DFT results

Compound & Space group & Case & Functional & Result \\
\hline
HfZn3 & Pm-3m & - & r2SCAN+rVV10 & density of states N(E) averaged over approximately E_F ± 0.2 eV 0.573 states/eV per atom; average v_F 5.076 10⁵ m/s \\
Ni2InSb & Pmn21 & +1% uniaxial strain along [100] & GGA-PBE & length of lattice vector a 3.837 Å; lattice parameter b 6.058 Å; c-axis lattice parameter 5.888 Å; ρ 8.589 g/cm^3; mean distance to the closest neighbouring atom 2.569 Å; shortest Sb–neighbor distance in the first coordination shell 2.502 Å \\
tetragonal Ti2Rh5Ni2Al5 & P4mm, No. 99 & - & SevenNet-l3i5 (machine-learned potential) & Hill shear modulus 38.61 GPa; E_Hill 108.5 GPa; C11 202.6 GPa; C12 174.3 GPa; C13 188.8 GPa; C33 228.7 GPa \\
tetragonal ZnGeAl & P4mm, No. 99 & - & GGA-PBEsol & density of states N(E) averaged over approximately E_F ± 0.2 eV 0.376 states/eV per atom; average v_F 10.14 10⁵ m/s \\